DFT results

| formula | space group | functional | cell volume per atom [Å³/atom] |
|---|---|---|---|
| Nb3C2S2 | P-3m1, no. 164 | r²SCAN | 14.8 |